* monoclinic HfO<sub>2</sub>, Ti<sub>Hf</sub>–V<sub>O</sub>, charge 0, spin 1, on the O site with 3 Hf at a mean 2.08 Å, about C1 symmetry, nucleus: Hf with 6 O at 2.01 to 2.24 Å, 3.35 Å from the atom with the most spin: r2SCAN on HSE06 geometries (remark: hardly checked against measurements for such a metal; the isotropic part lacks core polarization) Hf-177 isotropic HFCC 23.9 MHz, ¹⁷⁷Hf anisotropic hyperfine parameter b (A∥ = a + 2b) 3.79 MHz